Computed values

rhombohedral YZr₃Al₈ (No. 160) was studied in r2SCAN, where its field gradient Vzz (Y) equals -0.73 ×10²¹ V/m² and its field gradient's asymmetry (Y) equals 0.00.
monoclinic MgZr₃P₄ (No. 13) was studied in r2SCAN, where its field gradient Vzz (Mg) equals -0.19 ×10²¹ V/m², its field gradient's asymmetry (Mg) equals 0.09, its quadrupole coupling size (Mg) equals 0.933 MHz and its highest NQR line (Mg) equals 0.279 MHz.
Within r2SCAN, hexagonal AgAu₆Zn₆ (No. 191) is found to have a field gradient Vzz (Zn) of 2.61 ×10²¹ V/m², a field gradient's asymmetry (Zn) of 0.46, a quadrupole coupling size (Zn) of 7.71 MHz and a highest NQR line (Zn) of 2.23 MHz.
Within r2SCAN, monoclinic ScHf₅P₆ (No. 12) is found to have a field gradient Vzz (Sc) of -0.14 ×10²¹ V/m², a field gradient's asymmetry (Sc) of 0.14, a quadrupole coupling size (Sc) of 0.752 MHz and a highest NQR line (Sc) of 0.161 MHz.
Within r2SCAN, tetragonal Hf₄CoAu (No. 123) is found to have a field gradient Vzz (Co) of -1.55 ×10²¹ V/m², a field gradient's asymmetry (Co) of 0.00, a quadrupole coupling size (Co) of 15.7 MHz and a highest NQR line (Co) of 3.36 MHz.
rhombohedral Sr₂Pd₆GaAs (No. 166) was studied in r2SCAN, where its field gradient Vzz (Sr) equals -2.59 ×10²¹ V/m², its field gradient's asymmetry (Sr) equals 0.00, its quadrupole coupling size (Sr) equals 19.1 MHz, its highest NQR line (Sr) equals 3.19 MHz, its field gradient Vzz (Ga) equals -16.3 ×10²¹ V/m² and its field gradient's asymmetry (Ga) equals 0.00.
Within r2SCAN, La3NiGa3Sn2 (P-62m) is found to have a field gradient Vzz (Sn) of -22.6 ×10²¹ V/m² and a field gradient's asymmetry (Sn) of 0.00.
topaz-type Al₂GeO₄F₂ was studied in r2SCAN, where its field gradient Vzz (Al) equals -1.03 ×10²¹ V/m², its field gradient's asymmetry (Al) equals 0.08, its quadrupole coupling size (Al) equals 3.65 MHz, its highest NQR line (Al) equals 1.09 MHz, its field gradient Vzz (Ge) equals -1.96 ×10²¹ V/m² and its field gradient's asymmetry (Ge) equals 0.33.
Mg2Ag5In (Pbam) was studied in r2SCAN, where its field gradient Vzz (Mg) equals -0.19 ×10²¹ V/m², its field gradient's asymmetry (Mg) equals 0.19, its quadrupole coupling size (Mg) equals 0.896 MHz, its highest NQR line (Mg) equals 0.267 MHz, its field gradient Vzz (In) equals 2.86 ×10²¹ V/m² and its field gradient's asymmetry (In) equals 0.08.
orthorhombic TlAuSe (No. 51) was studied in r²SCAN+rVV10, where its field gradient Vzz (Tl) equals 15.8 ×10²¹ V/m², its field gradient's asymmetry (Tl) equals 0.21, its field gradient Vzz (Se) equals -20.6 ×10²¹ V/m² and its field gradient's asymmetry (Se) equals 0.21.
rhombohedral ordered Cu₄Se₁.₅S₁.₅ (No. 166) was studied in r2SCAN, where its field gradient Vzz (Se) equals 18.0 ×10²¹ V/m² and its field gradient's asymmetry (Se) equals 0.21.
Within r2SCAN, orthorhombic Sr₂InN₂ (No. 64) is found to have a field gradient Vzz (In) of 20.1 ×10²¹ V/m², a field gradient's asymmetry (In) of 0.95, a quadrupole coupling size (In) of 376 MHz and a highest NQR line (In) of 57.8 MHz.
Within r²SCAN+rVV10, Ag3AlTe3 (P21/c) is found to have a field gradient Vzz (Al) of -1.14 ×10²¹ V/m², a field gradient's asymmetry (Al) of 0.46, a quadrupole coupling size (Al) of 4.03 MHz and a highest NQR line (Al) of 1.16 MHz.
orthorhombic BaMg₂In₃ (No. 63) was studied in r2SCAN, where its field gradient Vzz (Ba) equals -4.37 ×10²¹ V/m², its field gradient's asymmetry (Ba) equals 0.11, its quadrupole coupling size (Ba) equals 24.9 MHz, its highest NQR line (Ba) equals 12.5 MHz, its field gradient Vzz (Mg) equals 0.46 ×10²¹ V/m² and its field gradient's asymmetry (Mg) equals 0.53.
Within r²SCAN+U, monoclinic Ca₂CrO₃(PO₄) (No. 8) is found to have a field gradient Vzz (Ca) of 2.64 ×10²¹ V/m², a field gradient's asymmetry (Ca) of 0.86, a quadrupole coupling size (Ca) of 2.61 MHz, a highest NQR line (Ca) of 0.515 MHz, a field gradient Vzz (Cr) of 8.20 ×10²¹ V/m² and a field gradient's asymmetry (Cr) of 0.53.
Within r²SCAN+rVV10, tetragonal FrLiMgTe₂ (No. 119) is found to have a field gradient Vzz (Mg) of 0.43 ×10²¹ V/m², a field gradient's asymmetry (Mg) of 0.00, a quadrupole coupling size (Mg) of 2.07 MHz, a highest NQR line (Mg) of 0.620 MHz, a field gradient Vzz (Te) of 9.88 ×10²¹ V/m² and a field gradient's asymmetry (Te) of 0.88.
Within r²SCAN+rVV10, orthorhombic Rb₂ZrS₃ (No. 63) is found to have a field gradient Vzz (Rb) of -3.37 ×10²¹ V/m², a field gradient's asymmetry (Rb) of 0.74, a quadrupole coupling size (Rb) of 10.9 MHz, a highest NQR line (Rb) of 5.92 MHz, a field gradient Vzz (Zr) of 3.71 ×10²¹ V/m² and a field gradient's asymmetry (Zr) of 0.64.
tetragonal YMgRh₂ (No. 123) was studied in r2SCAN, where its field gradient Vzz (Rh) equals -7.52 ×10²¹ V/m² and its field gradient's asymmetry (Rh) equals 0.70.
Within r2SCAN, Eu2Tc2O7 (Fd-3m) is found to have a field gradient Vzz (Tc) of 5.36 ×10²¹ V/m², a field gradient's asymmetry (Tc) of 0.41, a quadrupole coupling size (Tc) of 16.7 MHz and a highest NQR line (Tc) of 2.75 MHz.
Ag2ZnP2O7 (P42/mnm) was studied in r2SCAN, where its field gradient Vzz (Zn) equals 3.48 ×10²¹ V/m², its field gradient's asymmetry (Zn) equals 0.00, its quadrupole coupling size (Zn) equals 10.3 MHz, its highest NQR line (Zn) equals 3.08 MHz, its field gradient Vzz (P) equals 6.12 ×10²¹ V/m² and its field gradient's asymmetry (P) equals 0.14.
Y3Mg3AuZn2 (P-62m) was studied in r2SCAN, where its field gradient Vzz (Zn) equals 1.01 ×10²¹ V/m², its field gradient's asymmetry (Zn) equals 0.00, its quadrupole coupling size (Zn) equals 2.97 MHz and its highest NQR line (Zn) equals 0.890 MHz.
monoclinic YSe₃ (No. 5) was studied in r²SCAN+rVV10, where its field gradient Vzz (Y) equals -2.44 ×10²¹ V/m² and its field gradient's asymmetry (Y) equals 0.67.
chalcopyrite AgAlSe2 (I-42d) was studied in r2SCAN, where its field gradient Vzz (Se) equals -11.2 ×10²¹ V/m² and its field gradient's asymmetry (Se) equals 0.84.
TiTa2Fe8Al (P3m1) was studied in r2SCAN, where its field gradient Vzz (Ti) equals -0.18 ×10²¹ V/m², its field gradient's asymmetry (Ti) equals 0.00, its quadrupole coupling size (Ti) equals 1.09 MHz, its highest NQR line (Ti) equals 0.233 MHz and its field gradient Vzz (Al) equals -0.02 ×10²¹ V/m².